bare rutile SnO2(110), ordered monolayer of the alcohol C12H26O (R-OH → RO* + H*, R = dodecyl, H* on a surface anion)
functional: r2SCAN+rVV10 on rev-vdW-DF2 geometries
remark: not checked against measurements; sensitive to the slab's thickness; a small difference, which magnifies errors
ΔE_rxn per additional molecule for a coverage change from 2.33 to 3.11 nm⁻² (exothermic if negative): -2.4 eV

OH-saturated 4H-SiC(0001), each outermost Si carrying one OH, ordered monolayer of the aminosilane C10H16F9NSi (O-H* + R-SiMe2(NMe2) → O-SiMe2R* + HNMe2, R = 1H,1H,2H,2H-perfluorohexyl)
functional: optB88-vdW on rev-vdW-DF2 geometries
remark: not checked against measurements; on the hexagonally stacked one of this polytype's two terraces; a small difference, which magnifies errors
ΔE_rxn per additional molecule for a coverage change from 2.04 to 2.44 nm⁻² (exothermic if negative): 0.3 eV
ΔE_rxn per additional molecule for a coverage change from 2.44 to 3.05 nm⁻² (exothermic if negative): -1.1 eV

clean tantalum (110) surface, ordered monolayer of the sulfonic acid C12H26O3S (R-SO3H → RSO3* + ½ H2, R = dodecyl)
functional: r2SCAN+rVV10 on rev-vdW-DF2 geometries
remark: not checked against measurements; a small difference, which magnifies errors
ΔE_rxn per additional molecule for a coverage change from 3.72 to 4.35 nm⁻² (exothermic if negative): -3.0 eV
ΔE_rxn per additional molecule for a coverage change from 4.35 to 5.21 nm⁻² (exothermic if negative): -3.6 eV

H–Si(110) (one H on each surface Si), ordered monolayer of the alkyne C20H38 (Si-H* + R-C≡CH → Si-CH=CHR*, R = octadecyl)
functional: r2SCAN+rVV10 on rev-vdW-DF2 geometries
remark: not checked against measurements; a small difference, which magnifies errors
ΔE_rxn per additional molecule for a coverage change from 3.19 to 4.79 nm⁻² (exothermic if negative): -3.5 eV

clean rhodium (111) surface, ordered monolayer of the thiol C11H24OS (R-SH → RS* + ½ H2, R = 11-hydroxyundecyl)
functional: BEEF-vdW on rev-vdW-DF2 geometries
remark: not checked against measurements; a small difference, which magnifies errors
ΔE_rxn per additional molecule for a coverage change from 4.02 to 4.60 nm⁻² (exothermic if negative): -1.1 eV
ΔE_rxn per additional molecule for a coverage change from 4.60 to 5.36 nm⁻² (exothermic if negative): -3.1 eV

bare tetragonal SrTiO3(001), TiO2-ended, ordered monolayer of the phosphonic acid C18H39O3P (R-PO(OH)2 → RPO3H* + H*, R = octadecyl, H* on a surface anion)
functional: rev-vdW-DF2
remark: not checked against measurements; a small difference, which magnifies errors
ΔE_rxn per additional molecule for a coverage change from 2.20 to 3.30 nm⁻² (exothermic if negative): -5.1 eV
ΔE_rxn per additional molecule for a coverage change from 3.30 to 4.95 nm⁻² (exothermic if negative): -2.4 eV

clean nickel (111) surface, ordered monolayer of the thiol C10H5F17S (R-SH → RS* + ½ H2, R = 1H,1H,2H,2H-perfluorodecyl)
functional: optB88-vdW on rev-vdW-DF2 geometries
remark: not checked against measurements; a small difference, which magnifies errors
ΔE_rxn per additional molecule for a coverage change from 2.40 to 2.75 nm⁻² (exothermic if negative): -2.5 eV
ΔE_rxn per additional molecule for a coverage change from 2.75 to 3.21 nm⁻² (exothermic if negative): -3.8 eV

bare rutile TiO2(110), ordered monolayer of the carboxylic acid C12H22O2 (R-COOH → RCOO* + H*, R = undec-10-enyl, H* on a surface anion)
functional: r2SCAN+rVV10 on rev-vdW-DF2 geometries
remark: not checked against measurements; sensitive to the slab's thickness; a small difference, which magnifies errors; at one density or more, not every molecule is bonded to the surface; at one density or more, protons moved, so the layer isn't quite the equation's product
ΔE_rxn per additional molecule for a coverage change from 3.49 to 5.23 nm⁻² (exothermic if negative): -1.6 eV

bare GaN(10-10) surface, ordered monolayer of the carboxylic acid C19H38O2 (R-COOH → RCOO* + H*, R = octadecyl, H* on a surface anion)
functional: rev-vdW-DF2
remark: not checked against measurements; a small difference, which magnifies errors
ΔE_rxn per additional molecule for a coverage change from 2.43 to 3.04 nm⁻² (exothermic if negative): -5.1 eV
ΔE_rxn per additional molecule for a coverage change from 3.04 to 4.06 nm⁻² (exothermic if negative): -3.5 eV

bare RuO2(110), ordered monolayer of the phosphonic acid C12H27O3P (R-PO(OH)2 → RPO3H* + H*, R = dodecyl, H* on a surface anion)
functional: r2SCAN+rVV10 on rev-vdW-DF2 geometries
remark: not checked against measurements; r2SCAN+rVV10's magnetism here may be an artefact; a small difference, which magnifies errors; at one density or more, not every molecule is bonded to the surface; at one density or more, protons moved, so the layer isn't quite the equation's product; at one density or more, without spin, though the layer may be magnetic; at one density or more, a proton has passed between the heads, so the equation gives their average form
ΔE_rxn per additional molecule for a coverage change from 3.40 to 5.10 nm⁻² (exothermic if negative): -2.2 eV

unmodified ZrO2(001) in the monoclinic phase, ordered monolayer of the sulfonic acid C12H26O3S (R-SO3H → RSO3* + H*, R = dodecyl, H* on a surface anion)
functional: optB88-vdW on rev-vdW-DF2 geometries
remark: not checked against measurements; the surface may rebuild to a lower form; a small difference, which magnifies errors; at one density or more, includes a rearrangement of the surface
ΔE_rxn per additional molecule for a coverage change from 2.48 to 3.73 nm⁻² (exothermic if negative): -4.4 eV

clean rhenium (0001) surface, ordered monolayer of the amine C6H7N (R-NH2 → RNH2*, R = phenyl)
functional: r2SCAN+rVV10 on rev-vdW-DF2 geometries
remark: not checked against measurements; a small difference, which magnifies errors; at one density or more, not every molecule is bonded to the surface; at one density or more, a ring has leant over, and binds through its carbons
ΔE_rxn per additional molecule for a coverage change from 3.81 to 4.36 nm⁻² (exothermic if negative): 1.3 eV

bare NiAl(110) surface, ordered monolayer of the phosphonic acid C12H27O3P (R-PO(OH)2 → RPO3* + H2, R = dodecyl)
functional: rev-vdW-DF2
remark: not checked against measurements; a small difference, which magnifies errors; at one density or more, the molecules pull a cation off the surface, and may etch it
ΔE_rxn per additional molecule for a coverage change from 3.46 to 4.33 nm⁻² (exothermic if negative): -0.4 eV

bare Ag(111), ordered monolayer of the alkyne C6H10 (R-C≡CH → RCC* + ½ H2, R = butyl)
functional: rev-vdW-DF2
remark: not checked against measurements; a small difference, which magnifies errors
ΔE_rxn per additional molecule for a coverage change from 3.97 to 4.63 nm⁻² (exothermic if negative): -0.2 eV
ΔE_rxn per additional molecule for a coverage change from 4.63 to 5.56 nm⁻² (exothermic if negative): -0.3 eV